When Rh self-diffusion along the coincidence interface of Rh(111) with N-terminated wurtzite AlN(000-1) (matched at 4:3 surface cells, rotated by 30°, AlN strained by -0.1% and -0.1%) is calculated with DFT (PBEsol) (remark: the same calculation in r2SCAN missed its lab check; an idealized interface; may depend on the cell's width), the rhodium self-interstitial migration barrier, [-101] direction is 0.12 eV and the rhodium self-interstitial migration barrier, [1-21] direction is 0.12 eV.